Computed values

According to SCAN+rVV10, CoPtF6 (space group R-3) has a maximum spin magnetic moment on a single atom of 2.740 μB. According to r2SCAN meta-GGA, v(Bi)⁰ in BaMgBiH (space group P3m1) (32-atom supercell) has a maximum spin magnetic moment on a single atom of 0.023 μB. According to r²SCAN+rVV10, spinel nickel germanate has a maximum spin magnetic moment on a single atom of 1.679 μB. As measured, it has an ordered moment of 2.2 μB (spinel, for Ni, neutron diffraction). At the DFT (PBEsol) level, the (100) PuMn2Si2 surface (space group I4/mmm) (3.8 Å slab) (remark: doubtful: the result may have an error that comes from the set-up or the analysis) shows a maximum spin magnetic moment on a single atom of 2.065 μB. According to vdW-DF, Sn(i)⁰ in Sn3Pt2S10 (space group P-3m1) (45-atom supercell) has a maximum spin magnetic moment on a single atom of 0.000 μB. According to HSE06 hybrid DFT, the (100) vanadium dioxide surface (space group P-1) (13.8 Å slab) has a maximum spin magnetic moment on a single atom of 1.548 μB. According to r²SCAN+D4, the (11-20) SrCuO6I surface (space group P312) (10.3 Å slab) has a maximum spin magnetic moment on a single atom of 0.817 μB. According to PBEsol+SOC, fluorite-type americium dioxide has a maximum spin magnetic moment on a single atom of 4.848 μB and a largest single-atom μ_orb (magnitude) of 1.613 μB. At the HISS level, the (001) surface of wolframite-type FeMoO4 (space group P2/c) (4.9 Å film) shows a maximum spin magnetic moment on a single atom of 3.428 μB. At the BEEF-vdW level, copper molybdate-III (remark: not the ground state) shows a maximum spin magnetic moment on a single atom of 0.595 μB. At the HSE06 hybrid DFT level, the (100) Cs2RhF4Cl2 surface (space group I4/mmm) (10.4 Å slab) shows a maximum spin magnetic moment on a single atom of 0.695 μB. According to r2SCAN meta-GGA, the (001) surface of Ca3FeN3 (space group Cmcm) (9.9 Å film) has a maximum spin magnetic moment on a single atom of 2.314 μB. At the r2SCAN meta-GGA level, Mo(Mg) (4-fold site) in magnesium boron nitride (space group P63/mmc) (1 in every 24 substituted) (remark: doubtful: differences from other cells or methods may come from unequal k-meshes, smearings or other settings) shows a maximum spin magnetic moment on a single atom of 0.931 μB. At the r2SCAN meta-GGA level, NaLa2FeO6 (space group R-3) shows a maximum spin magnetic moment on a single atom of 2.492 μB. According to M06-SX, LaCo2SiP (space group I4mm) has a maximum spin magnetic moment on a single atom of 1.105 μB. According to TASK, H(i)⁰ in SrCoO6At (space group P312) (27-atom supercell) (remark: doubtful: differences from other cells or methods may come from unequal k-meshes, smearings or other settings) has a maximum spin magnetic moment on a single atom of 3.209 μB. At the DFT (PBEsol) level, GdH2O2Cl (space group P21/m) shows a maximum spin magnetic moment on a single atom of 6.887 μB. At the r²SCAN+D3(BJ) level, a 2D sheet of vanadium(III) chloride (space group C2/m) (1 monolayer) (remark: doubtful) shows a maximum spin magnetic moment on a single atom of 1.815 μB. At the DFT (PBEsol) level, the (100) InMnF3 surface (space group C2/m) (16.2 Å slab) (remark: not the ground state) shows a maximum spin magnetic moment on a single atom of 4.289 μB. According to HSE06 hybrid DFT, BaEu2NiO5 (space group Immm) has a maximum spin magnetic moment on a single atom of 5.977 μB. According to AK13, Sr4HfCoO8 (space group Cmmm) has a maximum spin magnetic moment on a single atom of 0.911 μB. At the N12 level, the (110) K2NaCrF6 surface (space group Fm-3m) (11.7 Å slab) shows a maximum spin magnetic moment on a single atom of 2.752 μB. According to rVV10, Ca2MnBr6 (space group P-31m) has a maximum spin magnetic moment on a single atom of 4.527 μB. At the PBE0 level, v(O)⁰ in NbOBrI2 (space group C2) (30-atom supercell) (remark: doubtful: differences from other cells or methods may come from unequal k-meshes, smearings or other settings) shows a maximum spin magnetic moment on a single atom of 0.414 μB. According to r²SCAN+rVV10, the (001) CuCo2As2O8 surface (space group P-1) (6.2 Å slab) has a maximum spin magnetic moment on a single atom of 2.589 μB. At the mBJ level, YTiSi2O7 (space group C2) shows a maximum spin magnetic moment on a single atom of 0.905 μB. At the r²SCAN+D3(BJ) level, the (001) VTaO4 surface (space group P21/c) (5.0 Å slab) shows a maximum spin magnetic moment on a single atom of 1.553 μB. According to SOGGA, the (100) RbMoPO5Cl surface (space group P4/nmm) (6.5 Å slab) has a maximum spin magnetic moment on a single atom of 0.830 μB. According to r2SCAN meta-GGA, RbMnI3 (space group P-1) has a maximum spin magnetic moment on a single atom of 4.483 μB. According to EV93, CsCaMnCl6 (space group C2) has a maximum spin magnetic moment on a single atom of 3.743 μB. According to DFT (PBEsol), the (010) wolframite nickel tungstate surface (5.6 Å slab) (remark: not the ground state) has a maximum spin magnetic moment on a single atom of 1.534 μB. According to DFT (PBEsol), P substituting for Mg (site 1 of 2) in beta-MgMoO4 (space group C2/m) (12.5% P) (remark: doubtful: differences from other cells or methods may come from unequal k-meshes, smearings or other settings) has a maximum spin magnetic moment on a single atom of 0.397 μB.